Computed values

According to ωB97M-V//ωB97X-D3(BJ), the protonolysis reaction WO2ClF(g) + HF(g) → WO2F2(g) + HCl(g) (remark: this method missed its lab check on transition metals' reaction enthalpies) has an enthalpy of reaction at 298 K of -6.2 kJ/mol, a Gibbs free energy of reaction at 100 °C and 1 bar of -4.8 kJ/mol, a Gibbs free energy of reaction at 200 °C and 1 bar of -4.4 kJ/mol, a Gibbs free energy of reaction at 300 °C and 1 bar of -3.9 kJ/mol and a Gibbs free energy of reaction at 400 °C and 1 bar of -3.5 kJ/mol.

According to rev-vdW-DF2, CH3CHCH3 on the Ni/Si-terminated NiSi(010) surface (b < a < c setting) has a sum of net atomic Bader charges over the adsorbate of -0.62 e, a work function shift on adsorption at 1 adsorbate per 1.16 nm² of -0.31 eV and a top harmonic vibrational frequency of the adsorbed species of 2976 1/cm.